Computed values

formula & symmetry & theory & calculated band gap [eV] \\
\hline
ZrNH & F-43m & hybrid DFT (HSE06) & 2.69 \\